{"formula": "Ni2Rh4IrPt", "sg": "P4/mmm", "xc": "r²SCAN", "electronic DOS at the Fermi energy [per eV per atom]": 1.21}